DFT results

We ran DFT (r2SCAN) on cubic Cd3ZnS4 in No. 215 (+1% (001) biaxial strain) and found that its static dielectric constant is 9.

When trigonal InGa2N3 in No. 156 is calculated with DFT-PBE (remark: without LO-TO splitting), the highest optical phonon frequency at Γ is 670 cm⁻¹.

We ran SevenNet-l3i5 (machine-learned potential) on tetragonal CoCuAl2 in No. 123 (remark: doubtful: it relaxed to a cell whose proportions differ from the given one's by over 8%) and found that its volume per atom is 13 Å3/atom.

We ran r2SCAN+D3(BJ) on rhombohedral InGaO2 in No. 160 and found that its theoretical smallest direct gap is 0.562 eV.

We ran GLLB-SC on orthorhombic CaCdSbI in No. 25 (P = 1 GPa) and found that its theoretical Eg is 2.4 eV.

We ran PBEsol+D3 on a sheet of In3GaTe4 (+3% biaxial strain in its plane) and found that its CBM depth below vacuum is 4.6 eV.

When Ru5Ni3 in Pmm2 (-3.6% biaxial strain in the (001) plane) is calculated with PET-OMat-S (machine-learned potential), the E(ε) − E(0) is 54.17 meV per atom and the average in-plane normal stress (+ tensile, − compressive) is -19.73 GPa.

We ran GW (G₀W₀@PBE) on wurtzite CdS and found that its theoretical Eg is 2.0 eV. When it is measured, the band gap is 2.42 eV (bulk).